Mg4SnSiO8 [F-43m] was studied in MACE-MPA-0 (machine-learned potential), where its polycrystalline longitudinal sound velocity equals 8.062 km/s, its speed of sound (shear waves, polycrystal) equals 4.445 km/s and its θ_D from the mean sound velocity equals 667.0 K.